With DFT-PBEsol, we obtain for AsCa3Ge [Pm-3m] an average volume per atom of 32 A^3/atom.
With EAM (force field), we obtain for Al2TiW [P4/mmm] an average volume per atom of 17 A^3/atom.